DFT results

AlInGa2Sb4 (P-42m)
functional: PET-OMAD-S (machine-learned potential)
ΔH<sub>f</sub>: -0.10 eV/atom

Hf<sub>2</sub>ZrSe<sub>4</sub>S<sub>2</sub>, free-standing 2D crystal
functional: DFT (PBEsol)
conduction band minimum below the vacuum level: 5.14 eV

zinc-blende CuCl (F-43m), (110) surface, 7.5 Å film
functional: r2SCAN+D3(BJ)
remark: doubtful: it includes the strain energy of another functional's geometry
surface energy σ: 0.22 J/m²

PbSn3O4 (Amm2)
functional: DFT-LDA
mean atomic volume: 17.6 A^3/atom